We ran HSE06 on a neutral N vacancy (next to 2 Hf and 4 Zr) in HfZrCN in P4mm (48-atom cell, from the pure elements) (remark: doubtful: it includes the strain energy of another functional's geometry) and found that its formation energy is 3.37 eV.
We ran PBEsol on a neutral selenium vacancy (next to 6 Zr) in TiZrCSe in P$\bar{6}$m2, hexagonal (32-atom cell, chemical potentials of the pure elements) and found that its formation energy is 3.60 eV.
We ran r2SCAN on a neutral Cu vacancy in Ag3CuI4 in I-42m (32-atom cell, from the pure elements) and found that its formation energy is 0.19 eV.
We ran HSE06 on a neutral hafnium vacancy in a sheet of VHfS$_{2}$Se$_{2}$ (36-atom cell, chemical potentials of the pure elements) (remark: doubtful: it includes the strain energy of another functional's geometry) and found that its formation energy is 7.46 eV.
We ran PBEsol on neutral helium in an interstitial position in V$_{2}$O$_{5}$ (vanadium pentoxide) in Cc, monoclinic (V-rich case, periodic cell with 28 atoms) and found that its formation energy is 0.03 eV.
We ran vdW-DF on a neutral nitrogen vacancy (next to 3 In and 3 Sc) in AlIn$_{2}$ScN$_{4}$ in R$\bar{3}$m, rhombohedral (32-atom cell, chemical potentials of the pure elements) (remark: doubtful: it includes the strain energy of another functional's geometry) and found that its formation energy is 3.05 eV.
When a neutral Sn vacancy in Ti6Sn2O in Fm-3m (36-atom cell, from the pure elements) is calculated with r²SCAN+D3(BJ)-ATM, the formation energy is 3.14 eV.
When neutral antisite iron on the cobalt sublattice in CoFeSi in P$\bar{6}$2m, hexagonal (27-atom cell, chemical potentials of the pure elements) is calculated with HSE06 (remark: doubtful: it includes the strain energy of another functional's geometry), the formation energy is 0.34 eV.
We ran r²SCAN+rVV10 on a neutral oxygen vacancy in MnZnAsO in P4mm, tetragonal (32-atom cell, chemical potentials of the pure elements) and found that its formation energy is 3.64 eV.
We ran WC on a neutral aluminum interstitial in Al$_{5}$Ti$_{2}$ in I4/mmm, tetragonal (Ti-rich case, periodic cell with 35 atoms) (remark: doubtful: it includes the strain energy of another functional's geometry) and found that its formation energy is 3.15 eV.
When a neutral Zn-on-Ga antisite in TiRh4Zn2Ga in P4/mmm (32-atom cell, from the pure elements) is calculated with PBEsol, the formation energy is 0.80 eV.
We ran HSE06 on a neutral Ti interstitial in Ti3N in P6322 (24-atom cell, N-rich) (remark: doubtful: it includes the strain energy of another functional's geometry) and found that its formation energy is 5.47 eV.
We ran MACE-MPA-0 (machine-learned potential) on a neutral Ir vacancy in IrNiSi in P4/nmm (24-atom cell, from the pure elements) and found that its formation energy is 0.73 eV.
When a neutral aluminum interstitial in AlHg$_{2}$LiSe$_{4}$ in I$\bar{4}$, tetragonal (40-atom cell, chemical potentials of the pure elements) is calculated with optB88-vdW (remark: doubtful: it includes the strain energy of another functional's geometry), the formation energy is 1.70 eV.
We ran HSE06 on neutral antisite yttrium on the lanthanum sublattice in Pt$_{2}$YLa$_{2}$ in P4/mbm, tetragonal (30-atom cell, chemical potentials of the pure elements) (remark: doubtful: it includes the strain energy of another functional's geometry) and found that its formation energy is -0.14 eV.
When a neutral germanium vacancy (next to 3 Si and 1 Sn) in Si$_{7}$Ge$_{3}$Sn$_{4}$ in P1, triclinic (28-atom cell, chemical potentials of the pure elements) is calculated with PBEsol (remark: doubtful: a label or description may not fit the structure that was computed), the formation energy is 0.81 eV.
When a neutral C interstitial in Zr2Ru3In in P4/mmm (24-atom cell, from the pure elements) is calculated with PET-OMAD-S (machine-learned potential), the formation energy is 1.07 eV.
When neutral oxygen in an interstitial position in CuTi$_{10}$Sb$_{5}$ in C2, monoclinic (32-atom cell, chemical potentials of the pure elements) is calculated with r²SCAN+D3(BJ)-ATM, the formation energy is -4.32 eV.
We ran r²SCAN+rVV10 on a neutral oxygen vacancy (site 2 of 3) in CoGeO$_{3}$ (cobalt metagermanate) in C2/c, monoclinic (40-atom cell, chemical potentials of the pure elements) and found that its formation energy is 3.72 eV.
We ran PET-OMat-S (machine-learned potential) on a neutral Nb-on-Hf antisite in AlHfNbO6 in P42nm (36-atom cell, from the pure elements) and found that its formation energy is 2.87 eV.
We ran r2SCAN on neutral antisite silicon on the nickel sublattice in NiLaSiN in P4/nmm, tetragonal (32-atom cell, chemical potentials of the pure elements) and found that its formation energy is 0.50 eV.
We ran HSE06 on neutral antisite aluminum on the rhodium sublattice (site 4 of 5) in AlCuRh$_{14}$ in P4/mmm, tetragonal (32-atom cell, chemical potentials of the pure elements) (remark: doubtful: it includes the strain energy of another functional's geometry) and found that its formation energy is -2.60 eV.
When neutral antisite tungsten on the titanium sublattice (14-fold site) in WTi$_{3}$ in Cmcm, orthorhombic (W-rich case, periodic cell with 32 atoms) is calculated with PET-OMAD-S (machine-learned potential), the formation energy is 0.20 eV.
We ran HSE06 on a neutral selenium vacancy (next to 2 Mo and 1 W) in Mo$_{3}$WS$_{4}$Se$_{4}$ in Pmm2, orthorhombic (24-atom cell, chemical potentials of the pure elements) (remark: doubtful: it includes the strain energy of another functional's geometry) and found that its formation energy is 3.11 eV.
We ran LDA on a neutral La vacancy (next to 3 Sb and 3 Te) in La8SnSb3Te4 in R-3m (32-atom cell, from the pure elements) (remark: doubtful: it includes the strain energy of another functional's geometry) and found that its formation energy is 3.34 eV.
When a neutral Ag vacancy in AgCu3 in P4/mmm (32-atom cell, Cu-rich) is calculated with HSE06 (remark: doubtful: it includes the strain energy of another functional's geometry), the formation energy is 0.85 eV.
We ran optB88-vdW on a neutral nitrogen vacancy (site 1 of 3) in In$_{4}$N$_{3}$As in P3m1, trigonal (32-atom cell, chemical potentials of the pure elements) (remark: doubtful: it includes the strain energy of another functional's geometry) and found that its formation energy is 1.36 eV.
When a neutral Al vacancy (6-fold site) in Ba4SrGaAl5 in P-6m2 (33-atom cell, from the pure elements) is calculated with r2SCAN, the formation energy is 1.41 eV.
We ran PBEsol on a neutral aluminum vacancy (site 3 of 4) in Al$_{5}$Ga$_{2}$InN$_{8}$ in Pmm2, orthorhombic (32-atom cell, chemical potentials of the pure elements) (remark: doubtful) and found that its formation energy is 6.87 eV.
When a neutral lanthanum vacancy in Sn$_{3}$La$_{3}$Ca$_{2}$ in P6$_{3}$/mcm, hexagonal (32-atom cell, chemical potentials of the pure elements) is calculated with PBEsol, the formation energy is 2.63 eV.
When a neutral aluminum vacancy (site 1 of 5) in Al$_{7}$InPAs$_{7}$ in Cm, monoclinic (32-atom cell, chemical potentials of the pure elements) is calculated with HSE06 (remark: doubtful: it includes the strain energy of another functional's geometry), the formation energy is 4.74 eV.
We ran PBEsol on a neutral molybdenum vacancy (site 2 of 2) in Mo$_{2}$CaSrO$_{8}$ in I$\bar{4}$m2, tetragonal (36-atom cell, chemical potentials of the pure elements) and found that its formation energy is 16.23 eV.